Crystal & Symmetry & System & Functional & Remark & Result \\
\hline
2H-tungsten disulfide & P6_3/mmc & sodium at an interstitial site (Na(i)), using elemental reference phases for the atomic chemical potentials & rev-vdW-DF2 with HSE06 band edges & a lower state may be missing; not checked against measurements & formation energy with Fermi level in mid gap 0.05 eV; most stable charge with Fermi level in mid gap 1 e \\
wurtzite cadmium sulfide & - & lanthanum substitutional on cadmium (LaCd), using elemental reference phases for the atomic chemical potentials & rev-vdW-DF2 with HSE06 band edges & not checked against measurements & formation energy with Fermi level in mid gap -3.05 eV; most stable charge with Fermi level in mid gap 1 e \\
rhombohedral antimony telluride & R-3m & tantalum at an interstitial site (Ta(i)), using elemental reference phases for the atomic chemical potentials & rev-vdW-DF2 with HSE06 band edges & an unsure finite-size correction; a lower state may be missing; not checked against measurements & formation energy with Fermi level in mid gap 1.95 eV; most stable charge with Fermi level in mid gap 1 e \\
tetragonal lead titanate & - & molybdenum substitutional on lead (MoPb), using elemental reference phases for the atomic chemical potentials & rev-vdW-DF2 with HSE06 band edges & not checked against measurements & formation energy with Fermi level in mid gap 1.05 eV; most stable charge with Fermi level in mid gap 2 e \\
hexagonal gallium nitride & - & iron substitutional on gallium (FeGa), using elemental reference phases for the atomic chemical potentials & r2SCAN with HSE06 band edges & not checked against measurements & formation energy with Fermi level in mid gap 1.60 eV; most stable charge with Fermi level in mid gap 0.00 e \\
2H-molybdenum ditelluride & - & oxygen substitutional on tellurium (OTe), using elemental reference phases for the atomic chemical potentials & rev-vdW-DF2 with HSE06 band edges & not checked against measurements & formation energy with Fermi level in mid gap -1.64 eV; most stable charge with Fermi level in mid gap 0.00 e \\
bixbyite In2O3 & Ia-3 & interstitial Ta, with the pure elements as reservoirs & rev-vdW-DF2 with HSE06 band edges & a lower state may be missing; an unsure finite-size correction; not checked against measurements & formation energy with Fermi level in mid gap -3.83 eV; most stable charge with Fermi level in mid gap 5 e \\
WO3 (tungsten trioxide) & P2_1/c & gadolinium substitutional on tungsten (GdW), using elemental reference phases for the atomic chemical potentials & r2SCAN with HSE06 band edges & the guest's 4f shell is frozen; not checked against measurements & formation energy with Fermi level in mid gap 2.66 eV; most stable charge with Fermi level in mid gap -3 e \\
ZnInGaO4 (indium gallium zinc oxide) & R3m & tungsten substitutional on gallium (WGa), using elemental reference phases for the atomic chemical potentials & r2SCAN with HSE06 band edges & an unsure finite-size correction; not checked against measurements & formation energy with Fermi level in mid gap -0.77 eV; most stable charge with Fermi level in mid gap 3 e \\
periclase (magnesium oxide) & - & arsenic substitutional on oxygen (AsO), using elemental reference phases for the atomic chemical potentials & r2SCAN with HSE06 band edges & not checked against measurements & formation energy with Fermi level in mid gap 11.46 eV; most stable charge with Fermi level in mid gap 0.00 e \\
zinc-blende GeSi & F-43m & cadmium substitutional on silicon (CdSi), using elemental reference phases for the atomic chemical potentials & HSE & not checked against measurements & formation energy with Fermi level in mid gap 2.08 eV; most stable charge with Fermi level in mid gap -1 e; formation energy with Fermi level at valence band top (charge +1) 2.12 eV; formation energy with Fermi level at valence band top (charge 0) 2.20 eV; formation energy with Fermi level at valence band top (charge -1) 2.62 eV; formation energy with Fermi level at valence band top (charge -2) 3.35 eV \\
4H-SiC & P63mc & Re on Si's site, on the 2b site with 4 C neighbours at a mean 1.89 Å, with the pure elements as reservoirs & rev-vdW-DF2 with HSE06 band edges & not checked against measurements & formation energy with Fermi level in mid gap 4.74 eV; most stable charge with Fermi level in mid gap 1 e \\